{"compound": "manganese rhodium silicide (MnRhSi)", "space_group": "Pnma", "system": "Ni_Rh defect, 25% Ni", "method": "DFT (LDA)", "density of states within about 0.4 eV of the Fermi energy [states/eV per atom]": 0.701, "spin polarization near E_F [%]": -20.13, "total magnetization of the cell [μ_B]": 11.54, "max. atomic spin moment m_s [μ_B]": 2.896}